First-principles data

cyclo[CH2CH2CH2CHCHCH]/MoSi2(10-11) (hexagonal, Si termination) by rev-vdW-DF2 (remark: this method missed its lab check) => formation energy w.r.t. CH4(g) + H2(g) 4.80 eV
m-hafnium dioxide, defect pair of a Nb dopant on a Hf site and a Sr dopant on a Hf site (Nb_Hf–Sr_Hf), charge 0, spin 1/2, about C1 symmetry, nucleus: Sr with 7 O at 2.33 to 2.47 Å, part of the defect, 2.37 Å from the atom with the most spin by PBEsol on HSE06 geometries (remark: this charge is never the stable one; the isotropic part lacks core polarization) => isotropic HFC of ⁸⁷Sr -13.3 MHz, dipolar hyperfine coupling constant T of ⁸⁷Sr (A∥ = a_iso + 2T) -5.84 MHz